Computed values

TASK on r2SCAN geometries gives cubic SrTiO3 (Pm-3m) with La on 3.7% of the Sr sites (6.2×10²⁰ cm⁻³) (periodic array of neutral dopants, at the undoped r2SCAN lattice, no spin-orbit coupling) (remark: not checked against measurements; forms that distort the whole host were lower) an energy shift of the top of the valence band on doping, with the cores of the host atoms lined up of -0.037 eV, a band-unfolding weight of the VBM state of 100 %, a fraction of the valence band edge state on lanthanum of 0.1 %, a conduction-band shift ΔE_c relative to the undoped crystal, aligned at the host cores of 0.042 eV, an unfolded weight at the conduction band edge E_c of 100 % and a CBM weight on La of 0.1 %.
LAK on r2SCAN geometries gives crystalline GaP (F-43m) containing 6.25 Si_P impurities per hundred P sites (1.5×10²¹ cm⁻³) (neutral dopants arranged periodically, fixed undoped r2SCAN cell, without spin-orbit interaction) (remark: not checked against measurements) an energy shift of the top of the valence band on doping, with the cores of the host atoms lined up of 0.287 eV, a band-unfolding weight of the VBM state of 87 %, a fraction of the valence band edge state on silicon of 8.8 %, a conduction-band shift ΔE_c relative to the undoped crystal, aligned at the host cores of 0.082 eV, an unfolded weight at the conduction band edge E_c of 99 % and a CBM weight on Si of 1.3 %.
LAK on r2SCAN geometries gives Pb-substituted R3m InGaZnO₄ (Ga-site fraction 6.25%, dopant density 7.7×10²⁰ cm⁻³) (Ga and Zn on separate crystal planes, periodically arranged neutral dopants, cell fixed to the undoped r2SCAN one, spin-orbit interaction omitted) (remark: not checked against measurements) an energy shift of the top of the valence band on doping, with the cores of the host atoms lined up of 0.011 eV, a band-unfolding weight of the VBM state of 97 %, a fraction of the valence band edge state on lead of 0.0 % and a difference in valence band edge energy between spin channels (minority minus majority) of 0.010 eV.
DFT-r2SCAN predicts that crystalline InP (F-43m) containing 6.25 N_P impurities per hundred P sites (1.2×10²¹ cm⁻³) (ordered neutral dopants, r2SCAN+rVV10 lattice parameters of the pristine host, spin-orbit coupling neglected) (remark: not checked against measurements) has an energy shift of the top of the valence band on doping, with the cores of the host atoms lined up of -0.053 eV, a band-unfolding weight of the VBM state of 93 %, a fraction of the valence band edge state on nitrogen of 3.0 %, a conduction-band shift ΔE_c relative to the undoped crystal, aligned at the host cores of -0.592 eV, an unfolded weight at the conduction band edge E_c of 78 % and a CBM weight on N of 5.3 %.
DFT-r2SCAN predicts that AlP (space group F-43m) doped with 7.6×10²⁰ cm⁻³ Ge occupying 3.12% of the Al sublattice (neutral dopants arranged periodically, fixed undoped r2SCAN cell, without spin-orbit interaction) (remark: not checked against measurements; its carriers are neither clearly free nor bound) has an energy shift of the top of the valence band on doping, with the cores of the host atoms lined up of -0.026 eV, a band-unfolding weight of the VBM state of 99 %, a fraction of the valence band edge state on germanium of 0.5 %, a conduction-band shift ΔE_c relative to the undoped crystal, aligned at the host cores of -0.034 eV, an unfolded weight at the conduction band edge E_c of 99 % and a CBM weight on Ge of 3.7 %.
DFT-r2SCAN gives crystalline AlAs (F-43m) containing 6.25 Mg_Al impurities per hundred Al sites (1.4×10²¹ cm⁻³) (neutral dopants arranged periodically, fixed undoped r2SCAN cell, without spin-orbit interaction) (remark: not checked against measurements) an energy shift of the top of the valence band on doping, with the cores of the host atoms lined up of 0.108 eV, a band-unfolding weight of the VBM state of 93 %, a fraction of the valence band edge state on magnesium of 1.1 %, a conduction-band shift ΔE_c relative to the undoped crystal, aligned at the host cores of 0.090 eV, an unfolded weight at the conduction band edge E_c of 99 % and a CBM weight on Mg of 1.1 %.
LAK on r2SCAN geometries gives AlAs (F-43m) with Be on 1.56% of the Al sites (3.4×10²⁰ cm⁻³) (periodic array of neutral dopants, at the undoped r2SCAN lattice, no spin-orbit coupling) (remark: not checked against measurements) an energy shift of the top of the valence band on doping, with the cores of the host atoms lined up of 0.057 eV, a band-unfolding weight of the VBM state of 97 %, a fraction of the valence band edge state on beryllium of 0.8 %, a conduction-band shift ΔE_c relative to the undoped crystal, aligned at the host cores of 0.034 eV, an unfolded weight at the conduction band edge E_c of 100 % and a CBM weight on Be of 0.4 %.
TASK on r2SCAN+rVV10 geometries gives 2H-MoS2 (P63/mmc) with Nb on 3.12% of the Mo sites (5.8×10²⁰ cm⁻³) (bulk layered crystal, periodic array of neutral dopants, at the undoped r2SCAN+rVV10 lattice, no spin-orbit coupling) (remark: not checked against measurements) an energy shift of the top of the valence band on doping, with the cores of the host atoms lined up of 0.066 eV, a band-unfolding weight of the VBM state of 97 %, a fraction of the valence band edge state on niobium of 2.5 %, a conduction-band shift ΔE_c relative to the undoped crystal, aligned at the host cores of 0.023 eV, an unfolded weight at the conduction band edge E_c of 97 % and a CBM weight on Nb of 0.3 %.
TASK on r2SCAN geometries predicts that GaN (P63mc) at a doping level of 2.7×10²¹ cm⁻³ (6.25% substitution of Ga by Y) (neutral dopants arranged periodically, fixed undoped r2SCAN cell, without spin-orbit interaction) (remark: not checked against measurements) has an energy shift of the top of the valence band on doping, with the cores of the host atoms lined up of -0.094 eV, a band-unfolding weight of the VBM state of 93 %, a fraction of the valence band edge state on yttrium of 1.6 %, a conduction-band shift ΔE_c relative to the undoped crystal, aligned at the host cores of 0.063 eV, an unfolded weight at the conduction band edge E_c of 93 % and a CBM weight on Y of 2.2 %.
HSE06 on r2SCAN geometries predicts that crystalline GaAs (F-43m) containing 6.25 Ca_Ga impurities per hundred Ga sites (1.4×10²¹ cm⁻³) (neutral dopants arranged periodically, fixed undoped r2SCAN cell, without spin-orbit interaction) (remark: not checked against measurements) has an energy shift of the top of the valence band on doping, with the cores of the host atoms lined up of 0.080 eV, a band-unfolding weight of the VBM state of 90 %, a fraction of the valence band edge state on calcium of 3.8 %, a conduction-band shift ΔE_c relative to the undoped crystal, aligned at the host cores of 0.126 eV, an unfolded weight at the conduction band edge E_c of 85 % and a CBM weight on Ca of 0.1 %.
HSE06 on r2SCAN geometries gives InN (P63mc) at a doping level of 2.0×10²¹ cm⁻³ (6.25% substitution of In by C) (periodic neutral dopants, r2SCAN lattice of the undoped material, dopant site symmetry m, SOC not included) (remark: not checked against measurements; the host is distorted throughout the cell; its carriers are neither clearly free nor bound) an energy shift of the top of the valence band on doping, with the cores of the host atoms lined up of -0.022 eV, a band-unfolding weight of the VBM state of 58 % and a fraction of the valence band edge state on carbon of 0.2 %.
r2SCAN on r2SCAN+rVV10 geometries predicts that MoSe₂ (2H polytype, P63/mmc) containing 6.7×10²⁰ Hf atoms per cm³ on 4.17% of its Mo lattice sites (periodically doped bulk layered solid, neutral dopants, cell held at the pristine r2SCAN+rVV10 size and shape, no spin-orbit interaction) (remark: not checked against measurements) has an energy shift of the top of the valence band on doping, with the cores of the host atoms lined up of 0.104 eV, a band-unfolding weight of the VBM state of 87 %, a fraction of the valence band edge state on hafnium of 2.8 %, a conduction-band shift ΔE_c relative to the undoped crystal, aligned at the host cores of 0.044 eV, an unfolded weight at the conduction band edge E_c of 95 % and a CBM weight on Hf of 0.2 %.
TASK on r2SCAN geometries predicts that MgZnO2 (Pmc21) with Ga on 12.5% of the Zn sites (2.6×10²¹ cm⁻³) (ordered alloy, periodic array of neutral dopants, at the undoped r2SCAN lattice, no spin-orbit coupling) (remark: not checked against measurements) has an energy shift of the top of the valence band on doping, with the cores of the host atoms lined up of -0.109 eV, a band-unfolding weight of the VBM state of 87 %, a fraction of the valence band edge state on gallium of 0.1 %, a conduction-band shift ΔE_c relative to the undoped crystal, aligned at the host cores of -0.329 eV, an unfolded weight at the conduction band edge E_c of 98 % and a CBM weight on Ga of 7.9 %.
HSE06 on r2SCAN geometries predicts that Si-doped cubic BN (F-43m) with 1.56% of the N sites substituted (1.3×10²¹ cm⁻³) (non-SOC calculation, ordered array of charge-neutral dopants, undoped r2SCAN cell parameters, dopant point group 3m) (remark: not checked against measurements; another form is close in energy, and other methods may prefer it) has an energy shift of the top of the valence band on doping, with the cores of the host atoms lined up of -0.181 eV, a band-unfolding weight of the VBM state of 82 %, a fraction of the valence band edge state on silicon of 1.1 %, a difference in valence band edge energy between spin channels (minority minus majority) of 0.029 eV, a conduction-band shift ΔE_c relative to the undoped crystal, aligned at the host cores of -0.004 eV and an unfolded weight at the conduction band edge E_c of 98 %.
TASK on r2SCAN geometries gives InAlP₂:Cd (P-4m2, 12.5% of Al sites, [Cd] = 1.4×10²¹ cm⁻³) (ordered alloy phase, periodic dopants in the neutral charge state, undoped r2SCAN lattice vectors, spin-orbit effects omitted) (remark: not checked against measurements) an energy shift of the top of the valence band on doping, with the cores of the host atoms lined up of 0.127 eV, a band-unfolding weight of the VBM state of 91 %, a fraction of the valence band edge state on cadmium of 3.4 %, a conduction-band shift ΔE_c relative to the undoped crystal, aligned at the host cores of 0.103 eV, an unfolded weight at the conduction band edge E_c of 95 % and a CBM weight on Cd of 1.8 %.
TASK on r2SCAN+rVV10 geometries gives 2H-MoSe₂ (P63/mmc) doped on the Se site to I/(I + Se) = 6.25% (2.0×10²¹ cm⁻³) (periodically doped bulk layered solid, neutral dopants, cell held at the pristine r2SCAN+rVV10 size and shape, no spin-orbit interaction) (remark: not checked against measurements) an energy shift of the top of the valence band on doping, with the cores of the host atoms lined up of -0.018 eV, a band-unfolding weight of the VBM state of 95 %, a fraction of the valence band edge state on iodine of 0.3 %, a difference in valence band edge energy between spin channels (minority minus majority) of 0.048 eV, a conduction-band shift ΔE_c relative to the undoped crystal, aligned at the host cores of -0.210 eV and an unfolded weight at the conduction band edge E_c of 78 %.
TASK on r2SCAN geometries predicts that Zn₂SnO₄ (P₄₁₂₂) doped with Ti on 6.25% of the Sn sites (7.7×10²⁰ cm⁻³) (neutral dopants arranged periodically, fixed undoped r2SCAN cell, without spin-orbit interaction) (remark: not checked against measurements) has an energy shift of the top of the valence band on doping, with the cores of the host atoms lined up of -0.003 eV, a band-unfolding weight of the VBM state of 99 %, a fraction of the valence band edge state on titanium of 0.1 %, a conduction-band shift ΔE_c relative to the undoped crystal, aligned at the host cores of 0.081 eV, an unfolded weight at the conduction band edge E_c of 98 % and a CBM weight on Ti of 0.4 %.
DFT-r2SCAN gives InP (space group F-43m) doped with 6.1×10²⁰ cm⁻³ Zr occupying 3.12% of the In sublattice (dopants neutral and periodically arranged, cell fixed at undoped r2SCAN+rVV10, Wyckoff site symmetry -42m, no SOC) (remark: not checked against measurements; another form is close in energy, and other methods may prefer it; dopant states pin the Fermi level, so the carrier count is an estimate) an energy shift of the top of the valence band on doping, with the cores of the host atoms lined up of -0.095 eV, a band-unfolding weight of the VBM state of 93 %, a fraction of the valence band edge state on zirconium of 1.9 %, a difference in valence band edge energy between spin channels (minority minus majority) of 0.008 eV, a conduction-band shift ΔE_c relative to the undoped crystal, aligned at the host cores of 0.055 eV and an unfolded weight at the conduction band edge E_c of 96 %.
HSE06 on r2SCAN geometries predicts that GaAs (F-43m) with Sn on 3.12% of the As sites (6.9×10²⁰ cm⁻³) (periodic array of neutral dopants, at the undoped r2SCAN lattice, no spin-orbit coupling) (remark: not checked against measurements) has an energy shift of the top of the valence band on doping, with the cores of the host atoms lined up of 0.248 eV, a band-unfolding weight of the VBM state of 81 %, a fraction of the valence band edge state on tin of 12 %, a conduction-band shift ΔE_c relative to the undoped crystal, aligned at the host cores of 0.067 eV, an unfolded weight at the conduction band edge E_c of 90 % and a CBM weight on Sn of 0.4 %.
TASK on r2SCAN geometries predicts that the 4H polytype of SiC (P6₃mc) in which vanadium occupies 1.56% of the silicon sites (7.6×10²⁰ dopants per cm³) (uncharged dopants in a regular array, each on a quasi-cubic site next to 4 carbon atoms, r2SCAN lattice as before doping, mirror-only site symmetry, SOC ignored) (remark: not checked against measurements; another form is close in energy, and other methods may prefer it) has an energy shift of the top of the valence band on doping, with the cores of the host atoms lined up of -0.051 eV, a band-unfolding weight of the VBM state of 95 %, a fraction of the valence band edge state on vanadium of 0.9 %, a difference in valence band edge energy between spin channels (minority minus majority) of 0.005 eV, a conduction-band shift ΔE_c relative to the undoped crystal, aligned at the host cores of -0.017 eV and an unfolded weight at the conduction band edge E_c of 62 %.